formula	case	theory	remark	net rise of the SF2 over the first 24.39 fs [angstrom]	net rise of the SF2 over the first 83.23 fs [angstrom]	net rise of the SF2 over the first 151.88 fs [angstrom]	net rise of the SF2 over the first 204.19 fs [angstrom]
one-layer MoS2 bearing 1.4 added F atoms per nm²	recoil ejection of SF2 from the surface, single 2.554 eV recoil event, entire SF2 fragment knocked perpendicularly away from the surface, initially held by 3 S–Mo bonds with its S atom 1.35 Å lower than the highest atom, lateral cell area 1.40 nm², 0 K	r2SCAN molecular dynamics	may be off, as the trajectory didn't conserve energy well	0.560	1.01	1.51	2.02